DFT results

| compound | space group | case | theory | result |
|---|---|---|---|---|
| Li2BiSbSe4 | R-3m | - | r2SCAN+rVV10 | formation energy -0.77 eV/atom |
| Ba2NiIrO6 | P3m1 | - | r2SCAN+U | bulk modulus 118 GPa |
| ScHf6TaGe16 | C2 | - | r²SCAN | formation energy -0.44 eV/atom |
| Ra3Pb6Te2Se7 | P-31m | - | r2SCAN+rVV10 | binding energy of a hydrogen-like donor 0.8 meV; orbital radius of a hydrogen-like donor 129.6 Å; static permittivity that screens a point charge 73.8 |
| Li2ZnSe2 | Pmn21 | - | r2SCAN+rVV10 | formation energy -1.15 eV/atom |
| Lu2HfSnS6 | Fdd2 | - | r2SCAN+rVV10 | shear modulus 33 GPa; Young's modulus 83 GPa |
| GaCrSiO5 | Pnnm | - | r²SCAN | shear modulus 75 GPa; Young's modulus 195 GPa |
| La3Ga2O2Br | I-4m2 | - | r2SCAN+rVV10 | volume 22.4 Å³/atom |
| TlScW2O8 | P2/c | neutral Tl monovacancy | r²SCAN | change of the net moment by a vacancy 0.00 μB |
| Tl2CuTaTe4 | C2/c | - | r2SCAN+rVV10 | formation energy -0.30 eV/atom |
| Zr2AgH3 | P4/nmm | - | r²SCAN | volume 11.6 Å³/atom |
| Pb2PtHfSn2O12 | P2/c | - | HSEsol | volume 12.0 Å³/atom |
| LiBiSe2 | R-3m | - | QSGW with the vertex | band gap by QSGW with the vertex 1.65 eV; least direct gap by QSGW with the vertex 1.65 eV |
| InVO2F4 | P-1 | (102) surface | HSE06, as a correction to r2SCAN+rVV10 | ionisation energy by HSE06 9.80 eV; electron affinity by HSE06 at the most stable face 5.40 eV |
| CuCrO4 (copper(II) chromate) | P-1 | - | r2SCAN+U+rVV10 | calculated band gap 1.63 eV |
| HfAs2O7 | P21 | (001) surface | r²SCAN | surface energy 0.75 J/m2 |